Simulation summary

BaCu2In5 (Immm) / r2SCAN / ΔEf: -0.3 eV atom⁻¹
Mg3Ni2IrIn3 (P-62m) / r2SCAN / ΔEf: -0.2 eV atom⁻¹
ZnHf4C2 (#63) / r2SCAN / ΔEf: -0.7 eV atom⁻¹
Ra2OBrF (P3m1) / r2SCAN+rVV10 / ΔEf: -3.1 eV atom⁻¹